Calculated properties

gas-phase dissociative electron attachment e⁻ + c-C5HF7 → C5HF6 (SMILES F[C]1C(F)=CC(F)(F)C1(F)F) + F⁻, parent molecule: 1,3,3,4,4,5,5-heptafluorocyclopentene
functional: B2GP-PLYP-D3(BJ)//ωB97X-D3(BJ)
remark: not checked against measurements
thermochemical threshold at 0 K: 1.07 eV

the gas-phase dissociative electron attachment e⁻ + NiS → Ni + S⁻
functional: ωB97M-V//ωB97X-D3(BJ)
remark: not checked against measurements
thermochemical threshold at 0 K: 1.20 eV

gas-phase dissociative ionization e⁻ + ZnEtF → ZnF + C2H5⁺ + 2 e⁻
functional: r2SCAN-D4//ωB97X-D3(BJ)
remark: not checked against measurements
thermochemical threshold at 0 K: 11.08 eV

gas-phase dissociative ionization e⁻ + SiMe(NH2)2 → Si(NH2)2⁺ + CH3 + 2 e⁻
functional: r2SCAN-D4//ωB97X-D3(BJ)
remark: not checked against measurements
thermochemical threshold at 0 K: 9.68 eV

production of NH2⁻ plus ZrCl3 by dissociative attachment of a free electron to vapor-phase ZrCl3(NH2)
functional: ωB97M-V//ωB97X-D3(BJ)
remark: not checked against measurements
thermochemical threshold at 0 K: 3.56 eV

SiH3⁺ + SiF3 + 2e⁻ fragmentation channel of gas-phase Si(SiH3)F3 under electron impact
functional: ωB97M-V//ωB97X-D3(BJ)
remark: not checked against measurements
thermochemical threshold at 0 K: 11.57 eV

gas-phase dissociative ionization e⁻ + B(OiPr) → B + OiPr⁺ (rearranged) + 2 e⁻
functional: r2SCAN-D4//ωB97X-D3(BJ)
remark: not checked against measurements
thermochemical threshold at 0 K: 11.83 eV

the gas-phase dissociative ionization e⁻ + TeH(SiH3) → TeH⁺ + SiH3 + 2 e⁻
functional: PBE0-D3(BJ)//ωB97X-D3(BJ)
remark: not checked against measurements
thermochemical threshold at 0 K: 11.69 eV

reaction BiOCl(g) + e⁻ → BiCl⁺(g) + O(g) + 2e⁻
functional: PBE0-D3(BJ)//ωB97X-D3(BJ)
remark: not checked against measurements
thermochemical threshold at 0 K: 11.46 eV

the gas-phase ion-pair formation e⁻ + HfHCl → HfCl⁺ + H⁻ + e⁻
functional: PBE0-D3(BJ)//ωB97X-D3(BJ)
remark: not checked against measurements
thermochemical threshold at 0 K: 9.20 eV

gas-phase dissociative electron attachment e⁻ + AlMe(OiPr) → AlMe + OiPr⁻
functional: PBE0-D3(BJ)//ωB97X-D3(BJ)
remark: not checked against measurements
thermochemical threshold at 0 K: 1.77 eV

electron-impact fragmentation of SnCl3I gas into the cation SnCl2I⁺ and the atomic anion Cl⁻
functional: B2GP-PLYP-D3(BJ)//ωB97X-D3(BJ)
remark: not checked against measurements
thermochemical threshold at 0 K: 8.18 eV